Calculations on Pu$_3$Ge in P4mm, #99 with DFT-HSE06 yield a theoretical band gap of 0.00 eV.
Calculations on In$_4$GaP$_4$Bi in R3m, #160 with SevenNet-0 (machine-learned potential) (remark: without LO-TO splitting) yield a top zone-centre optical mode of 327 1/cm.
Calculations on BaZnPb2 in I4/mmm (+1.5% uniaxial strain along [110]) with DFT-r2SCAN yield a D(E) averaged from about 0.2 eV below to about 0.2 eV above E$_F$ of 0.472 states/eV per atom, an energy relative to the unstrained structure of 0.631 meV/atom and an axial stress under uniaxial loading (tensile positive) of 0.626 GPa.
With SevenNet-l3i5+D3(BJ) (machine-learned potential), we obtain for InSbS$_3$ in Cmc2$_1$, #36 a formation enthalpy of -0.48 eV per atom.
Calculations on CoPtSe$_4$ in C2/m, #12 with PET-OMat-S (machine-learned potential) (remark: doubtful: it includes the strain energy of another functional's geometry) yield an energy relative to the P2/m ordering of 0.820 meV/atom.
Calculations on Sr$_2$In$_6$Pb in P$\bar{3}$m1, #164 with MACE-MPA-0 (machine-learned potential) yield a volume per atom of 30.8 Å^3/atom.
Calculations on SrZrSO$_6$ in P312, #149 with PET-OMat-S (machine-learned potential) (remark: without LO-TO splitting) yield a top zone-centre optical mode of 722 1/cm.
Calculations on MgSnBr$_6$ in P312, #149 with DFT-HSE06 yield a theoretical direct band gap of 1.703 eV, a G$_H$ of 14.60 GPa, a Hill-averaged Young's modulus of 37.33 GPa, a stiffness matrix element C11 of 46.44 GPa, a stiffness matrix element C12 of 18.32 GPa and a stiffness matrix element C13 of 17.23 GPa.